crystal & case & functional & remark & result \\
\hline
Ru(0001), with a quarter layer of O in hcp hollows (2×2) & surface Ru atom (bonded to O and 9 Ru, and to Cl of the adsorbate; 1.1 Å below the adsorbate-free surface's top heavy atom; one of 2 alike) beside intact adsorbed HfCl4, coverage 0.99 per nm² & r²SCAN ΔSCF on r²SCAN+rVV10 geometries & its lab check passed, but had no case like this & Ru 3d5/2 XPS peak position on a Fermi-referenced binding-energy scale calibrated with one measured line 280.06 eV; ruthenium 3d5/2 core-electron binding energy shift (ΔCEBE) from the same level in the substrate 0.06 eV; initial-state contribution to the Ru 3d5/2 core-level shift relative to the substrate peak 0.17 eV; relaxation contribution to the Ru 3d5/2 chemical shift with respect to the substrate peak -0.11 eV \\
O(Hf)3 dangling-bond defect near the a-HfO2/ML-WS2 interface & 1.5 Å into the amorphous HfO2 from interface 2, Fermi level at the VBM of monolayer WS2, against H2 molecules & r²SCAN+rVV10 & one site in one model; the defect moves or rebonds away from this site; not checked against measurements & defect formation energy with the hydrogen-passivated site as the starting structure, charge +1 2.63 eV \\